Task: estimate the r²SCAN result for La2Ag2Au (space group Amm2).
Answer: number of electrons in occupied 5d states per La atom 2.3, centre of gravity of the occupied La 5d states with respect to the Fermi energy -2.08 eV, number of electrons in occupied 4f states per La atom 0.2, centre of gravity of the occupied La 4f states with respect to the Fermi energy -2.04 eV, number of electrons in occupied 4d states per Ag atom 9.7 and centre of gravity of the occupied Ag 4d states with respect to the Fermi energy -5.06 eV

Task: estimate the r²SCAN result for rhombohedral Pd₆Ca₂Ge (space group R3̄m).
Answer: number of electrons in occupied 4d states per Pd atom 9.5, centre of gravity of the occupied Pd 4d states with respect to the Fermi energy -2.74 eV, number of electrons in occupied 4s states per Ge atom 1.4, centre of gravity of the occupied Ge 4s states with respect to the Fermi energy -9.44 eV, number of electrons in occupied 4p states per Ge atom 2.9 and centre of gravity of the occupied Ge 4p states with respect to the Fermi energy -3.74 eV

Task: estimate the r²SCAN result for orthorhombic Zn₅Mg₇Ca (space group Imm2).
Answer: number of electrons in occupied 3d states per Zn atom 10 and centre of gravity of the occupied Zn 3d states with respect to the Fermi energy -7.57 eV

Task: estimate the r²SCAN+U result for monoclinic NiHg₄F₁₀ (space group C2/m).
Answer: number of electrons in occupied 5d states per Hg atom 9.9, occupied Hg 5d band centre relative to the VBM -3.85 eV, number of electrons in occupied 3d states per Ni atom 8.1, occupied Ni 3d band centre relative to the VBM -1.95 eV, number of electrons in occupied 2p states per F atom 5.7 and occupied F 2p band centre relative to the VBM -2.69 eV

Task: estimate the r²SCAN result for Zr (space group Ibam).
Answer: number of electrons in occupied 4d states per Zr atom 3.1 and centre of gravity of the occupied Zr 4d states with respect to the Fermi energy -1.44 eV

Q: What does r²SCAN give for tetragonal Pt₃CrLa₂As₄ (space group P4̄m2)?
A: The number of electrons in occupied 5d states per La atom is 2.1, the centre of gravity of the occupied La 5d states with respect to the Fermi energy is -3.20 eV, the number of electrons in occupied 4f states per La atom is 0.2, the centre of gravity of the occupied La 4f states with respect to the Fermi energy is -2.02 eV, the number of electrons in occupied 3d states per Cr atom is 5.0 and the centre of gravity of the occupied Cr 3d states with respect to the Fermi energy is -1.97 eV.

Q: What does r²SCAN give for orthorhombic In₃Pt₂Ti₂Y (space group Amm2)?
A: The number of electrons in occupied 4d states per Y atom is 2.2, the centre of gravity of the occupied Y 4d states with respect to the Fermi energy is -2.93 eV, the number of electrons in occupied 3d states per Ti atom is 2.8, the centre of gravity of the occupied Ti 3d states with respect to the Fermi energy is -2.07 eV, the number of electrons in occupied 5d states per Pt atom is 8.9 and the centre of gravity of the occupied Pt 5d states with respect to the Fermi energy is -4.05 eV.

Q: What does r²SCAN+U give for rhombohedral NbPuO₆ (space group R3̄)?
A: The number of electrons in occupied 6d states per Pu atom is 1.5, the occupied Pu 6d band centre relative to the VBM is -3.24 eV, the number of electrons in occupied 5f states per Pu atom is 4.6, the occupied Pu 5f band centre relative to the VBM is -2.02 eV, the number of electrons in occupied 4d states per Nb atom is 2.4 and the occupied Nb 4d band centre relative to the VBM is -3.51 eV.

Q: What does r²SCAN+rVV10 give for monoclinic C₁₂H₁₃NO₃ (space group P2₁)?
A: The number of electrons in occupied 2p states per N atom is 3.2 and the occupied N 2p band centre relative to the VBM is -4.52 eV.

Task: estimate the r²SCAN result for hexagonal InNbTi (space group P6₃/mmc).
Answer: number of electrons in occupied 5p states per In atom 2.5 and centre of gravity of the occupied In 5p states with respect to the Fermi energy -2.46 eV

Task: estimate the r²SCAN+rVV10 result for C15H17N3O2 (space group P21).
Answer: number of electrons in occupied 2p states per C atom 2.7, occupied C 2p band centre relative to the VBM -5.32 eV, number of electrons in occupied 1s states per H atom 0.7, occupied H 1s band centre relative to the VBM -5.79 eV, number of electrons in occupied 2p states per O atom 4.7 and occupied O 2p band centre relative to the VBM -3.52 eV

Q: What does r²SCAN give for tetragonal GaPtNb₂ (space group P4/mmm)?
A: The number of electrons in occupied 4p states per Ga atom is 2.3 and the centre of gravity of the occupied Ga 4p states with respect to the Fermi energy is -3.43 eV.

Task: estimate the r²SCAN+U result for CuMnSbO6 (space group P42nm).
Answer: number of electrons in occupied 5p states per Sb atom 1.0, occupied Sb 5p band centre relative to the VBM -5.13 eV, number of electrons in occupied 2p states per O atom 5.0 and occupied O 2p band centre relative to the VBM -3.03 eV

Task: estimate the r²SCAN result for monoclinic MoZrBaN₄ (space group P2₁/m).
Answer: number of electrons in occupied 5p states per Ba atom 6.0, occupied Ba 5p band centre relative to the VBM -11.90 eV, number of electrons in occupied 4d states per Zr atom 2.0, occupied Zr 4d band centre relative to the VBM -2.83 eV, number of electrons in occupied 4d states per Mo atom 3.9 and occupied Mo 4d band centre relative to the VBM -3.74 eV

Task: estimate the r²SCAN+rVV10 result for triclinic C₅H₈N₂O (space group P1̄).
Answer: number of electrons in occupied 2p states per C atom 2.7, occupied C 2p band centre relative to the VBM -4.37 eV, number of electrons in occupied 1s states per H atom 0.7, occupied H 1s band centre relative to the VBM -5.49 eV, number of electrons in occupied 2p states per O atom 4.7 and occupied O 2p band centre relative to the VBM -2.42 eV

Q: What does r²SCAN give for NiPd2Sn6 (space group P21/c)?
A: The number of electrons in occupied 5p states per Sn atom is 2.5 and the centre of gravity of the occupied Sn 5p states with respect to the Fermi energy is -3.51 eV.

Q: What does r²SCAN give for monoclinic Ag₃SeF (space group P2₁/c)?
A: The number of electrons in occupied 4d states per Ag atom is 9.8, the occupied Ag 4d band centre relative to the VBM is -3.67 eV, the number of electrons in occupied 4p states per Se atom is 4.7, the occupied Se 4p band centre relative to the VBM is -3.02 eV, the number of electrons in occupied 2p states per F atom is 5.7 and the occupied F 2p band centre relative to the VBM is -4.28 eV.

Q: What does r²SCAN give for tetragonal CuFeY₂C (space group P4/mmm)?
A: The number of electrons in occupied 4d states per Y atom is 2.1, the centre of gravity of the occupied Y 4d states with respect to the Fermi energy is -2.14 eV, the number of electrons in occupied 3d states per Fe atom is 6.7, the centre of gravity of the occupied Fe 3d states with respect to the Fermi energy is -2.31 eV, the number of electrons in occupied 3d states per Cu atom is 9.7 and the centre of gravity of the occupied Cu 3d states with respect to the Fermi energy is -2.87 eV.

Q: What does r²SCAN give for orthorhombic Ru₂MgY₂ (space group Immm)?
A: The number of electrons in occupied 4d states per Y atom is 2.0, the centre of gravity of the occupied Y 4d states with respect to the Fermi energy is -1.96 eV, the number of electrons in occupied 4d states per Ru atom is 7.6 and the centre of gravity of the occupied Ru 4d states with respect to the Fermi energy is -1.94 eV.

Task: estimate the r²SCAN result for hollandite-type Ru₄KO₈.
Answer: number of electrons in occupied 3p states per K atom 6.0, centre of gravity of the occupied K 3p states with respect to the Fermi energy -13.77 eV, number of electrons in occupied 4d states per Ru atom 6.0, centre of gravity of the occupied Ru 4d states with respect to the Fermi energy -3.34 eV, number of electrons in occupied 2p states per O atom 4.8 and centre of gravity of the occupied O 2p states with respect to the Fermi energy -5.03 eV

Q: What does r²SCAN+U give for orthorhombic MnP₄O₁₂ (space group Pbcn)?
A: The number of electrons in occupied 3d states per Mn atom is 4.7, the occupied Mn 3d band centre relative to the VBM is -4.50 eV, the number of electrons in occupied 3p states per P atom is 1.1, the occupied P 3p band centre relative to the VBM is -5.92 eV, the number of electrons in occupied 2p states per O atom is 5.0 and the occupied O 2p band centre relative to the VBM is -3.26 eV.

Task: estimate the r²SCAN result for cubic TiLi₃NaS₄ (space group P4̄3m).
Answer: number of electrons in occupied 3d states per Ti atom 2.7, number of electrons in occupied 3p states per S atom 5.0 and occupied S 3p band centre relative to the VBM -1.35 eV

Task: estimate the r²SCAN+U result for cubic Np₃CaCs₄O₁₂ (space group Im3̄m).
Answer: number of electrons in occupied 5p states per Cs atom 5.9, occupied Cs 5p band centre relative to the VBM -6.08 eV, number of electrons in occupied 6d states per Np atom 1.7, occupied Np 6d band centre relative to the VBM -3.01 eV, number of electrons in occupied 5f states per Np atom 3.6 and occupied Np 5f band centre relative to the VBM -1.36 eV

Q: What does r²SCAN give for tetragonal AlRh₃Sc₄ (space group P4/mmm)?
A: The number of electrons in occupied 3d states per Sc atom is 1.8, the centre of gravity of the occupied Sc 3d states with respect to the Fermi energy is -2.39 eV, the number of electrons in occupied 4d states per Rh atom is 8.4, the centre of gravity of the occupied Rh 4d states with respect to the Fermi energy is -2.84 eV, the number of electrons in occupied 3p states per Al atom is 2.6 and the centre of gravity of the occupied Al 3p states with respect to the Fermi energy is -2.50 eV.

Task: estimate the r²SCAN result for hexagonal In₅La₄ (space group P6₃/mcm).
Answer: number of electrons in occupied 5p states per In atom 1.8 and centre of gravity of the occupied In 5p states with respect to the Fermi energy -1.56 eV

Q: What does r²SCAN+rVV10 give for orthorhombic Ta₄SiTe₄ (space group Pbam)?
A: The number of electrons in occupied 5d states per Ta atom is 4.1, the centre of gravity of the occupied Ta 5d states with respect to the Fermi energy is -2.52 eV, the number of electrons in occupied 3p states per Si atom is 2.7, the number of electrons in occupied 5s states per Te atom is 1.8, the centre of gravity of the occupied Te 5s states with respect to the Fermi energy is -11.24 eV and the number of electrons in occupied 5p states per Te atom is 4.3.

Task: estimate the r²SCAN result for monoclinic RhPb₂F₇ (space group P2₁/c).
Answer: number of electrons in occupied 2p states per F atom 5.6 and occupied F 2p band centre relative to the VBM -4.26 eV

Task: estimate the r²SCAN result for rhombohedral Zn₂PtSr (space group R3̄m).
Answer: number of electrons in occupied 5d states per Pt atom 9.4, centre of gravity of the occupied Pt 5d states with respect to the Fermi energy -3.20 eV, number of electrons in occupied 3d states per Zn atom 10 and centre of gravity of the occupied Zn 3d states with respect to the Fermi energy -7.45 eV

Task: estimate the r²SCAN result for monoclinic AuAg₄Ba₇ (space group Cm).
Answer: number of electrons in occupied 5p states per Ba atom 6.0, centre of gravity of the occupied Ba 5p states with respect to the Fermi energy -14.58 eV, number of electrons in occupied 4d states per Ag atom 9.9, centre of gravity of the occupied Ag 4d states with respect to the Fermi energy -5.02 eV, number of electrons in occupied 5d states per Au atom 9.8 and centre of gravity of the occupied Au 5d states with respect to the Fermi energy -4.84 eV

Q: What does r²SCAN+rVV10 give for La2OBr3 (space group C2/m)?
A: The number of electrons in occupied 4p states per Br atom is 5.3 and the occupied Br 4p band centre relative to the VBM is -4.54 eV.

Task: estimate the r²SCAN result for rhombohedral TlCs₂SbF₆ (space group R3).
Answer: number of electrons in occupied 5p states per Cs atom 5.9, occupied Cs 5p band centre relative to the VBM -7.05 eV, number of electrons in occupied 6s states per Tl atom 1.8, occupied Tl 6s band centre relative to the VBM -2.89 eV, number of electrons in occupied 6p states per Tl atom 0.5 and occupied Tl 6p band centre relative to the VBM -3.53 eV

Q: What does r²SCAN+rVV10 give for trigonal Bi₂SrBa₂ (space group P3̄m1)?
A: The number of electrons in occupied 5p states per Ba atom is 6.0, the occupied Ba 5p band centre relative to the VBM is -13.91 eV, the number of electrons in occupied 6s states per Bi atom is 1.8, the occupied Bi 6s band centre relative to the VBM is -9.86 eV, the number of electrons in occupied 6p states per Bi atom is 4.9 and the occupied Bi 6p band centre relative to the VBM is -1.38 eV.